Calculated properties

surface reaction SiCl3CH3_ads → CH3_ads + SiCl3_ads over Ru(0001) | harmonic transition-state theory on r²SCAN+rVV10//rev-vdW-DF2 (remark: the same calculation in rev-vdW-DF2 missed its lab check on barriers; further bonds break past the saddle) | log10 kf(200 °C) in s⁻¹ 7.9 | log10 kf(300 °C) in s⁻¹ 8.6 | log10 kf(400 °C) in s⁻¹ 9.1 | log10 of the reverse reaction rate per site in s⁻¹ at unit coverages and 300 °C -5.2 | log10 of the reactive sticking coefficient at 300 °C -0.5